Computed values

r2SCAN predicts that a Lu dopant on a Sc site (Lu_Sc) in ScCo4Sb2 in P42/mnm, No. 136 (1/4 substitution) has a density of states within about 0.4 eV of the Fermi energy of 0.633 states/eV per atom, a spin polarization near E_F of -52.09 %, a total magnetic moment per cell of 24.47 Bohr magnetons and a max. atomic spin moment m_s of 1.660 Bohr magnetons.
PBEsol gives Sr2CrN3(001) surface in P-1, No. 2 (18.1 Å thin film) a surface energy of 0.9 J/m^2.
PBEsol predicts that In3Ga3P4Sb2 in P1, No. 1 has a density of states within about 0.4 eV of the Fermi energy of 0.081 states/eV per atom.
SOGGA11 gives an Y dopant on a Ba site (Y_Ba) in Ba2Au3SnSb4 in C222, No. 21 (1/6 substitution) a density of states within about 0.4 eV of the Fermi energy of 0.320 states/eV per atom.
vdW-DF2 gives a neutral In vacancy in Ta2NbIn2S6 in C2 (33-atom cell, from the pure elements) (remark: doubtful: it includes the strain energy of another functional's geometry) a defect formation enthalpy ΔH_f of -0.4 eV.
PBEsol gives Cs2CdTe2 in Ibam, No. 72 a cell volume per atom of 44 Å3/atom.
HSE06 gives La2Ru2Al(100) surface in Immm, No. 71 (8.0 Å thin film) a workfunction of 3.1 eV.
HSE06 gives an In dopant on an Ag site (In_Ag) (site 3 of 3) in Ag2Cu in C2/m, No. 12 (1/24 substitution) a ΔE_sub of -0.4 eV.
r2SCAN predicts that a Ni dopant on an In site (Ni_In) in wolframite-type InVO4 in P2/c, No. 13 (1/4 substitution) has a unit-cell parameter a of 4.644 Å, a lattice constant b of 5.617 Å, a c of 4.916 Å, a mean dopant–neighbour distance over the 6 closest atoms of 2.040 Å and a relative variation of the volume per atom of -2.680 %.
PBEsol gives a slab model of the (110) surface of ordered W0.5Mo0.5Pt2 (~8 Å thick, outermost Mo replaced by Fe) a net magnetization of 0.3 μ_B/atom.
r2SCAN gives Zr2In3 in P4/m, No. 83 a ΔH_f of -0.4 eV atom⁻¹.
r2SCAN gives a neutral vacancy on the La sublattice (V_La) in LaRh4Ge2 in P42/mnm, No. 136 (28 atoms/cell) an average outward relaxation of the first-neighbor shell around the defect of -0.048 Å and a largest displacement of a host atom of 0.389 Å.
r2SCAN predicts that CoAl6Ge2(10-10) surface in P-62m, No. 189 (11.5 Å thin film) has an average nearest-neighbour interatomic distance of 2.466 Å, a film thickness measured between the outermost atomic centers of 9.858 Å and a shortest nearest-neighbor distance of 2.398 Å.
HSE06+D3(BJ) gives a neutral Se interstitial (Se_i) in SbSe in C2/m, No. 12 (antimony-rich, 36 atoms/cell) (remark: doubtful: it includes the strain energy of another functional's geometry) a defect formation enthalpy ΔH_f of 0.5 eV.
PBEsol predicts that a Nb dopant on a Sc site (Nb_Sc) in ScAu2Zn in Fm-3m, No. 225 (with 25% niobium) has a density of states within about 0.4 eV of the Fermi energy of 0.468 states/eV per atom.
HSE06 gives InAu2Sb in Pm, No. 6 a density of states within about 0.4 eV of the Fermi energy of 0.350 states/eV per atom.
HSE06 predicts that a Nb dopant on a Zr site (Nb_Zr) in YZrN2 in R-3m, No. 166 (1/7 substitution) has a ΔE_sub of 1.7 eV.
PBEsol gives Ga3NPSb(100) surface in Imm2, No. 44 (5.5 Å thin film) (remark: doubtful) a workfunction of 4.6 eV.
r2SCAN predicts that a neutral vacancy on the In sublattice (V_In) (site 2 of 2) in Au12CuIn3 in P4/mmm, No. 123 (32 atoms/cell) has an average outward relaxation of the first-neighbor shell around the defect of -0.065 Å and a largest displacement of a host atom of 0.115 Å.
HSE06 gives a Si dopant on an Al site (Si_Al) in YAlGeO5 in Pbam, No. 55 (1/4 substitution) (remark: doubtful: it includes the strain energy of another functional's geometry) a ΔE_sub of 3.6 eV.
optB88-vdW predicts that the (100) surface of Y3Pd2 in P4/mbm (11.5 Å film) has a density of states within about 0.2 eV of the Fermi energy of 1.000 states/eV per atom.
PBEsol+SOC predicts that CsCuF3(100) surface in P4/mbm, No. 127 (6.4 Å thin film) (remark: doubtful) has a workfunction of 5.6 eV.
HSE06 gives Sc6Si2C(111) surface in Fm-3m, No. 225 (5.0 Å thin film) a density of states within about 0.2 eV of the Fermi energy of 0.969 states/eV per atom.
PBEsol gives CaAsSe3 in P1, No. 1 a unit-cell parameter a of 5.705 Å, a lattice constant b of 5.805 Å and a c of 8.218 Å.